At the PBEsol level, Hf_{Nb} in VTaNbC3 in P3m1 (1 out of 4) (remark: doubtful: the cells may differ in a second way, such as a distortion that only some of them made, so their differences needn't come from the stated change) shows a DOS within ~0.4 eV of E_F of 0.364 states/eV per atom. At the PBE level, In_{Ge} (4-fold site) in BaZrAl4Ge4 in P2/m (12.5% In doping) shows a DOS within ~0.4 eV of E_F of 0.392 states/eV per atom. At the LDA level, In_{Sn} in TiSnSe4 in P21/m (16.7% In doping) shows a DOS within ~0.4 eV of E_F of 0.329 states/eV per atom. According to LDA (VWN), CaCu5-type LaCu5 in P6/mmm has a DOS within ~0.4 eV of E_F of 0.614 states/eV per atom. At the PBE+D3(BJ) level, Ti_{i}⁰ in 1T-titanium disulphide ((0001)-oriented, in-plane biaxial strain of +1.5%, supercell size 27 atoms) shows a DOS within ~0.4 eV of E_F of 0.419 states/eV per atom. According to WC, Au_{Ag} (site 2 of 5) in Ag5CuSn2 in Pm (+0.8% biaxial strain in the (001) plane (indexed on the ordered cell), 5% Au doping) has a DOS within ~0.4 eV of E_F of 0.257 states/eV per atom. According to PBE, Al_{Y}⁰ in D019 yttrium trialuminide in P63/mmc (cell size N_atoms = 24) has a DOS within ~0.4 eV of E_F of 0.350 states/eV per atom. According to optB88-vdW, Ta3Nb in Fm-3m has a DOS within ~0.4 eV of E_F of 1.341 states/eV per atom. According to r2SCAN, Te_{Se} in TaMoS2Se2 in P-6m2 (1 out of 8) (remark: doubtful) has a DOS within ~0.4 eV of E_F of 0.390 states/eV per atom. According to PBE, AgIr in P4/mmm has a DOS within ~0.4 eV of E_F of 1.333 states/eV per atom and a spin polarisation of the electronic states near the Fermi level of -6.56 %. At the PBE level, As_{Bi} (site 1 of 2) in Au2InSnBi2 in R3m (12.5% As doping) shows a DOS within ~0.4 eV of E_F of 0.410 states/eV per atom. At the optB88-vdW level, ordered Hf0.5Ti0.5C in R-3m shows a DOS within ~0.4 eV of E_F of 0.157 states/eV per atom.